| formula | space group | case | method | E(ε) − E(0) [meV per atom] | uniaxial stress (+ tensile, − compressive) [GPa] |
|---|---|---|---|---|---|
| K2ThBr6 (potassium thorium bromide) | #162 | uniaxial strain ∥ [11-20]: -2% | r2SCAN+D3(BJ) | 0.631 | -0.250 |